Calculated properties

r²SCAN run on non-crystalline InGaZnO₄ formed by cooling at 270 kelvin per picosecond, Zn atom (bonded to 4 O; 3.76 Å from the defect) at an O vacancy holding one H (charge -1; as H on metal; the missing O was bonded to 2 In, 1 Ga and 1 Zn; nearest metals Zn at 1.8 Å, In at 1.8 Å, Ga at 1.9 Å, In at 2.7 Å and Ga at 3.3 Å) (remark: such values missed their lab check; a learned potential made the glass; it may ionize in a larger cell; metals trap two of the electrons, and in HSE06 such forms are almost never as stable as charge +1; includes a lasting rearrangement of the glass) finished: quadrupole coupling C_Q of ⁶⁷Zn = 25.2 MHz, field-gradient asymmetry η = 0.55
HSE06 ΔSCF on r²SCAN+rVV10 geometries run on α-cristobalite SiO2(101) with 4.9 single silanols per nm², O atom (in C2H7HfO2; bonded to C and Hf; accepting an H bond from O; one of 2 alike) of the adsorbed product of the step O-Hf(OMe)3* → O-HfH(OMe)2* + H2C=O (earlier: Hf(OMe)4 monomer binds at O-H and loses OMe as MeOH), coverage 0.61 per nm² (remark: its lab check passed, but had no case like this; the product may have lower forms) finished: core-level O 1s binding energy (from the vacuum level of the adsorbate-free surface, calibrated to one measured line) = 537.11 eV, core-level O 1s binding-energy shift (relative to the substrate's own line) = -0.84 eV